Crystal  Space group  System  Functional  Result
CrPt5  P4/mmm  -  HSE06 hybrid DFT  near-Fermi-level density of states (DOS, window half-width ≈ 0.2 eV) 0.670 states/eV per atom; spin polarization ratio near the Fermi energy 48.21 %; maximum local spin moment 3.100 μB
α-tellurium(IV) oxide  P41212  Ga on the Te site (GaTe), 1-in-8 replacement  TASK  total magnetic moment per cell 1 μB; maximum local spin moment 0.123 μB
titanium platinum silicide Ti2PtSi2  P4/mbm  -  r2SCAN+SOC  near-Fermi-level density of states (DOS, window half-width ≈ 0.2 eV) 0.568 states/eV per atom
titanium cobalt phosphide TiCo6P4  P-6m2  C on the P site (CP) (6-fold site), 1-in-12 replacement  r2SCAN+rVV10  energy of substitution 2.57 eV
platinum telluride Pt2Te3  C2/m  -  OFR2  near-Fermi-level density of states (DOS, window half-width ≈ 0.4 eV) 0.307 states/eV per atom
Au-Sn compound Au2Sn3  R-3c  Cd on the Au site (CdAu), 1-in-12 replacement  DFT (PBEsol)  near-Fermi-level density of states (DOS, window half-width ≈ 0.4 eV) 0.438 states/eV per atom
Ti-Cu-Al compound TiCu2Al  Fm-3m  Cd on the Al site (CdAl), 1-in-8 replacement  r2SCAN meta-GGA  lattice parameter along the a axis 6.002 Å; average of the 8 shortest interatomic distances from the doping site 2.669 Å; per-atom volume change ΔV/V0 1.054 %
vanadium platinum telluride VPt3Te8  P-3m1  -  HSE06+D3(BJ)  maximum local spin moment 2.090 μB